Task: estimate the r2SCAN on HSE06 geometries result for C$_{\mathrm{Al}}$ in sapphire (Al$_2$O$_3$) (charge +2, spin 1/2, about C1 symmetry, nucleus: C with 3 O at 1.29 to 1.30 Å, part of the defect, 2.85 Å from the atom with the most spin).
Answer: net spin on the atom (in its Voronoi cell) 0.000 electrons

Q: What does r2SCAN give for the (Li$_{\mathrm{Zn}}$–Si$_{\mathrm{Zn}}$) defect complex in wurtzite ZnO (defect charge of +1) (remark: such values missed their lab check, which had only other elements)?
A: The initial-state Zn 2p binding-energy shift from the perfect crystal (mean over 3 atoms 2.8 Å from the defect's centre) is 0.62 eV, the initial-state Zn 2p binding-energy shift from the perfect crystal (mean over 2 atoms 3.6 Å from the defect's centre) is 0.79 eV, the initial-state Zn 2p binding-energy shift from the perfect crystal (mean over 2 atoms 4.2 Å from the defect's centre) is 0.10 eV, the initial-state Zn 2p binding-energy shift from the perfect crystal (mean over 2 atoms 4.3 Å from the defect's centre) is 0.78 eV and the initial-state Zn 2p binding-energy shift from the perfect crystal (mean over 2 atoms 4.6 Å from the defect's centre) is 0.07 eV.

Task: estimate the r2SCAN+rVV10 result for layered hexagonal (held flat) Al0.75Sc0.25N with Ga on 8.33% of the cation sites (clamped to the wurtzite phase's (0001) plane at +2% biaxial strain, one quasi-random Al32Sc12Ga4N48 cell).
Answer: volume per cation site 20.67 Å³, c/a ratio 1.343 and mean in-plane stress (positive if tensile) -15.5 GPa

Task: estimate the r2SCAN with HSE06 band edges result for Ru on Ba's site in tetragonal BaTiO3 [P4mm] (remark: the perfect host is probably unstable at 0 K; less sure for a partly filled d or f shell; a charge may not be stable; an unsure finite-size correction; the carriers may be the host's own; the host's gap is unsure).
Answer: transition level above valence band (+6/+4) 0.23 eV and transition level below conduction band (+6/+4) 3.07 eV

Q: What does PBEsol + Boltzmann transport give for L12 Al3Zr(111) roughened by a half-monolayer strip of its own atoms between two straight steps (terraces ~15.0 Å wide, 174 Å² lateral cell) (remark: the same calculation in r2SCAN missed its lab check on pure metals)?
A: The diffuseness 1 - p of electron scattering (share of drift momentum lost, 0 if specular) is 0.642, the added resistivity times thickness per surface of a thick film (averaged over current directions) is 11.06 μΩ cm nm, the added resistivity times thickness per surface of a thick film (current along [10-1], parallel to the steps) is 9.45 μΩ cm nm and the added resistivity times thickness per surface of a thick film (current along [1-21], across the steps) is 12.70 μΩ cm nm.

Q: What does ωB97M-V//ωB97X-D3(BJ) give for the gas-phase dissociation AlCl2(NHMe)⁺ → AlCl(NHMe)⁺ + Cl (remark: not checked against measurements)?
A: The dissociation energy at 0 K is 3.28 eV.

Task: estimate the PBEsol on r2SCAN geometries result for a copper substitutional on boron in NbB₂ (niobium diboride) [#191] (remark: not checked against measurements).
Answer: solution energy (against bulk Cu and bulk B) 1.40 eV

Q: What does transition-state theory with Eckart tunneling on PBE0-D3(BJ)//ωB97X-D3(BJ) give for the MoCl$_3$ + SiH$_3$Cl abstraction channel of the gas-phase MoCl$_4$ + SiH$_3$ reaction (remark: not checked against measurements; in ωB97M-V at 300 °C it's limited by collisions, so only an upper bound; overstated, as the saddle lies below the reactants)?
A: The log10 of the rate constant in cm³ molecule⁻¹ s⁻¹ (100 °C, high-pressure limit) is -9.4, the log10 of the rate constant in cm³ molecule⁻¹ s⁻¹ (200 °C, high-pressure limit) is -9.6, the log10 of the rate constant in cm³ molecule⁻¹ s⁻¹ (300 °C, high-pressure limit) is -10.1 and the log10 of the rate constant in cm³ molecule⁻¹ s⁻¹ (400 °C, high-pressure limit) is -10.6.

Task: estimate the RPBE//rev-vdW-DF2 result for Al(CH$_3$CH(CH$_2$)CH$_3$)3F(ad) → Al(CH$_3$CH(CH$_2$)CH$_3$)3(ad) + F(ad) on Al$_3$Ta(110) (Al-terminated) (remark: this method puts whole depositions too far uphill).
Answer: reaction energy (each species adsorbed separately) 0.67 eV

Task: estimate the ωB97M-V//r2SCAN+rVV10 result for the reaction Ni* + 2 F* + Hacac(g) → Ni vacancy + NiF(acac)(g) + HF(g) at a top Ni atom (originally bonded to 5 F) on NiF$_2$(110) surface (1.20 nm² slab cell) (remark: r2SCAN+rVV10 missed its lab check on which materials etch).
Answer: overall reaction energy per atom removed 4.79 eV

Task: estimate the rev-vdW-DF2 result for the reaction Ni(acac)* + O* → Ni(CH3C(O)CHC(CH2)O)* + OH* on Ni(111) (acac: acetylacetonate) (remark: this method missed its lab check; the barrier may be too low, as DFT didn't follow the whole path).
Answer: activation barrier from the separately adsorbed reactants 0.86 eV

Q: What does r2SCAN-D4//ωB97X-D3(BJ) give for the gas-phase abstraction Cu(acac)2 + CH3 → Cu(CH3C(O)CHC(CH2)O)(acac) + CH4 (acac: acetylacetonate) (remark: the same calculation in ωB97M-V missed its lab check on transition metals' reaction enthalpies)?
A: The reaction enthalpy at 298 K is -47.6 kJ/mol.

Q: What does r2SCAN give for a Zn atom (bonded to 4 O and 1 H; to 4 O without the defect; 2.00 Å from the defect) at an O vacancy holding two H (charge 0; as two H on metals; the missing O was bonded to 3 In and 1 Zn; nearest metals In at 2.1 Å, Zn at 2.3 Å, In at 2.5 Å, In at 2.6 Å and Zn at 3.4 Å) in amorphous indium gallium zinc oxide with an atomic ratio of In:Ga:Zn = 1:1:2 (remark: not checked against measurements; a learned potential made the glass; includes a lasting rearrangement of the glass; with the core hole its sign may differ)?
A: The initial-state Zn 1s binding-energy shift (relative to its element's mean in the defect-free film) is 0.06 eV and the initial-state Zn 1s binding-energy shift (relative to the same atom without the defect) is 0.01 eV.

Q: What does LAK on r2SCAN geometries give for an In atom (neighbours O at 2.04, 2.13, 2.19 and 2.38 Å; H at 1.73 Å; nearest metal Zn at 3.15 Å; 1.73 Å from the defect) at interstitial H (charge -1; as H on metal; nearest metals In at 1.7 Å, In at 2.2 Å, Zn at 2.3 Å, Zn at 3.4 Å and In at 3.5 Å) in amorphous indium gallium zinc oxide with an atomic ratio of In:Ga:Zn = 10:1:1 (remark: such values missed their lab check, which had only other elements; a learned potential made the glass; usually not the lowest form at this charge; includes a lasting rearrangement of the glass)?
A: The quadrupole coupling C_Q of ¹¹⁵In is -290 MHz and the field-gradient asymmetry η is 0.74.

Q: What does r2SCAN+rVV10 give for the reaction Si-H + H2O → Si-OH + H2 of one molecule with one Si-H bond in a-SiCN:H with 21 at.% H (modeled as Si$_{46}$N$_{32}$C$_{26}$H$_{28}$) (one site selected for low TS energy, d(Si–H) = 1.49 Å, attacked Si with 1 H, 1 N and 2 C neighbors, leaving H with 1 Si) (remark: not checked against measurements; the glass is a bond-switching model; this glass's gap and easiest reactions may be those of defects)?
A: The energy of the molecule beside the bond before it reacts (relative to the free gas and the empty glass) is -0.86 eV.

Q: What does r2SCAN ΔSCF on r2SCAN+rVV10 geometries give for a surface Ru atom (bonded to O and 9 Ru, and to 2 C of the adsorbate; 0.9 Å below the adsorbate-free surface's top heavy atom) beside intact adsorbed CoCp(CO)2 on 0.25 ML O(hcp)/Ru(0001)-(2×2) (adsorbate coverage of 0.99 per nm²) (remark: its lab check passed, but had no case like this)?
A: The core-level Ru 3d5/2 binding energy (from the Fermi level, calibrated to one measured line) is 280.19 eV, the core-level Ru 3d5/2 binding-energy shift (relative to the substrate's own line) is 0.20 eV, the initial-state part of the Ru 3d5/2 shift (relative to the substrate's own line) is 0.24 eV and the final-state (screening) part of the Ru 3d5/2 shift (relative to the substrate's own line) is -0.04 eV.

Q: What does transition-state theory on r2SCAN+rVV10 give for the reaction Hf(NMe2)4 → C8H23HfN4* + H* (by C-H scission; Hf(NMe2)4 = tetrakis(dimethylamido)hafnium) at a full inhibitor layer of butanal (bound by butanal → C4H7O* + ½ H2; 5.9 per nm²), less one molecule per cell, on bare Mo(110) (1.54 nm² cell, gas at 10 Pa) (remark: not checked against measurements; a product has no bond to the surface, and might desorb; with estimated vibrations)?
A: The log10 of the reverse rate constant in s⁻¹ (250 °C) is 1.9.

Task: estimate the r2SCAN+rVV10 result for HNMe2 adsorbed on hydroxylated monoclinic HfO2(001), with 7.6 bridging OH per nm² (undissociated, 0.95 molecules/nm²).
Answer: net Bader charge on the adsorbate 0.07 e and vacuum level shift on adsorption -0.71 eV

Task: estimate the HSE06 ΔSCF on r2SCAN geometries result for an In atom (neighbours O at 2.07, 2.14, 2.16, 2.20, 2.28 and 2.60 Å; nearest metal Ga at 2.88 Å; 3.92 Å from the defect) at an O vacancy (charge +2; the missing O was bonded to 1 In, 1 Ga and 1 Zn; nearest metals Zn at 2.2 Å, Ga at 3.0 Å, Zn at 3.4 Å, In at 3.4 Å and Zn at 3.4 Å) in low-density a-InGaZnO$_4$ (ρ = 5.24 g/cm³) (remark: not checked against measurements; a learned potential made the glass; the structure isn't a minimum in HSE06; includes a lasting rearrangement of the glass; without the cell's charged background, about 0.2 eV higher per unit of positive charge).
Answer: core-level In 3d binding-energy shift (relative to its element's mean in the defect-free film) 0.36 eV

Task: estimate the r2SCAN+rVV10 + spin-orbit coupling result for Rh replacing one Pd atom in isolated 1L pentagonal PdS$_2$ (remark: such values missed their lab check).
Answer: transition level above valence band (+1/0) -0.43 eV, transition level below conduction band (+1/0) 1.84 eV, transition level relative to the vacuum level (+1/0) -6.18 eV, transition level above valence band (0/-1) 1.15 eV, transition level below conduction band (0/-1) 0.27 eV and transition level relative to the vacuum level (0/-1) -4.60 eV

Task: estimate the LAK on r2SCAN geometries result for an O atom (bonded to 3 In; 2.82 Å from the defect) at an O vacancy holding one H (charge +1; as H on metal; the missing O was bonded to 3 In and 1 Ga; nearest metals In at 2.1 Å, Ga at 2.2 Å, In at 2.3 Å, In at 2.7 Å and Zn at 3.0 Å) in amorphous indium gallium zinc oxide with an atomic ratio of In:Ga:Zn = 4:1:1 (remark: such values missed their lab check; a learned potential made the glass; the sign means little, as η is near 1).
Answer: quadrupole coupling C_Q of ¹⁷O -3.07 MHz

Task: estimate the PBE0-D3(BJ) on r2SCAN+rVV10 geometries result for the reaction B-N + HF → B-F + H-N of one molecule with one B-N bond in Si$_{28}$B$_{24}$N$_{54}$C$_8$H$_{10}$ model of amorphous SiBCN with 8 at.% hydrogen (at one 1.44 Å bond picked for a low transition state, with the attacked B bonded to 3 N, and the leaving N to 1 H, 1 B and 1 Si at angles of 116° and 118° to the bond) (remark: the glass is a bond-switching model; this glass's gap and easiest reactions may be those of defects; the attacked bond doesn't fully break).
Answer: calculated gap of the cell at Γ (in the product) 3.73 eV

Q: What does PBEsol (partly with r2SCAN force constants) + T-matrix and Boltzmann transport give for interstitial Mg in beta-Si3N4 [P63/m] (charge +2, no free-carrier scattering, 1e20 defects/cm³, averaged over directions) (remark: the same calculation in r2SCAN missed its lab check on dopants that give free carriers; the defect's scattering is probably a little low; this method makes the pure crystal's conductivity far too high; rough, as an atom is too loosely held to be harmonic)?
A: The lattice thermal conductivity at 300 K (with only the defect's force-constant change, as if it had no mass) is 127 W/(m K).

Task: estimate the LDA on r2SCAN geometries result for the anion-centered coherent twin boundary (CTB) on (111) in HfC [#225] (remark: not checked against measurements).
Answer: fault energy 1994 mJ/m²

Task: estimate the transition-state theory on HSE06-D3(BJ)//r2SCAN+rVV10 result for the reaction Si-H* + MoOF4 → Si-F* + MoHOF3 on Si(100)-2×1:H, with a single H on every dimer atom (1.18 nm² slab cell, gas phase at 10 Pa) (remark: not checked against measurements).
Answer: Arrhenius activation energy of desorption of the gaseous product (250 °C) 0.42 eV and log10 of the rate constant of desorption of the gaseous product in s⁻¹ (250 °C) 12.8

Task: estimate the optB88-vdW//rev-vdW-DF2 result for the I-transfer step from adsorbed SiH$_2$I to the Cu(111) surface, SiH$_2$I* → SiH$_2$* + I* (remark: the same calculation in rev-vdW-DF2 missed its lab check; the top lies below the separated reactants or products).
Answer: activation barrier from the adsorbed reactant -0.01 eV

Task: estimate the CCSD(T)//ωB97X-D3(BJ) result for the abstraction reaction RhCl(PF3)2 + SiH3 → Rh(PF3)2 + SiH3Cl in the gas phase (remark: the same calculation in ωB97M-V missed its lab check on transition metals' reaction enthalpies).
Answer: reaction enthalpy at 298 K -84.8 kJ/mol

Q: What does ωB97M-V/C-PCM//B3LYP-D4 give for HF$_2$⁻-induced splitting of Si(OH)$_3$-OSi(OH)F$_2$ (SiO$_2$ model cluster) at its Si–O bond under aqueous conditions (explicit solvation by 3 further H2O, 1 mol dm⁻³ etchant, by an associative mechanism) (remark: this method missed its lab check)?
A: The Gibbs energy of the reactant complex relative to the separated reactants (25 °C) is 0.1 kJ/mol, the Gibbs energy of the first transition state relative to the separated reactants (Si-F forms, 25 °C) is 18.7 kJ/mol, the Gibbs energy of the intermediate relative to the separated reactants (adduct, 25 °C) is 6.6 kJ/mol, the Gibbs energy of the second transition state relative to the separated reactants (Si-O breaks and H transfer, 25 °C) is 30.4 kJ/mol and the Gibbs energy of the product complex relative to the separated reactants (25 °C) is -13.3 kJ/mol.

Task: estimate the r2SCAN result for Si at the coincidence interface of Ru(0001) with Si-terminated 3C-SiC(111) (one solute atom per 0.76 nm², matched at 4:3 surface cells, rotated by 30°, SiC strained by 1.4% and 1.4%) (remark: not checked against measurements; an idealized interface, with no sites tried inside the SiC).
Answer: segregation energy from a substitutional site in bulk Ru (negative if bound) (most stable site) -0.53 eV

Task: estimate the LC-ωPBE-D3(BJ)/SMD//B3LYP-D4 with no outer waters result for the aqueous conversion of [InCl2(H2O)4]⁺ (octahedral, singlet) to [InCl2(H2O)5]⁺ (pentagonal bipyramidal, singlet) (any H2O consumed or released counted as liquid water) (remark: not checked against measurements).
Answer: standard Gibbs energy change at 25 °C 27.7 kJ/mol

Task: estimate the TASK on r2SCAN geometries result for tin-doped 3C-SiC (F-43m) with [Sn_Si] = 7.6×10²⁰ cm⁻³ (1.56% of that sublattice) (neutral dopants arranged periodically, fixed undoped r2SCAN cell, without spin-orbit interaction) (remark: not checked against measurements).
Answer: shift of the valence band edge on doping (aligned at the host's cores) 0.016 eV, spectral weight kept by the valence band edge 95 %, share of the valence band edge on Sn 1.9 %, shift of the conduction band edge on doping (aligned at the host's cores) 0.011 eV, spectral weight kept by the conduction band edge 99 % and share of the conduction band edge on Sn 2.1 %

Q: What does optB88-vdW//r2SCAN+rVV10 give for the reaction OH* + aniline → NHPh* + H2O on amorphous MoO$_3$ with an OH density of 4.1 nm⁻², as a model of native Mo oxide (in-plane cell area 1.46 nm²) (remark: r2SCAN+rVV10 missed its lab check on barriers; an electron probably moves on adsorption; one patch of a glass that a learned potential made; the adsorbed molecule is an ion)?
A: The activation barrier (from the adsorbed state) is 1.42 eV.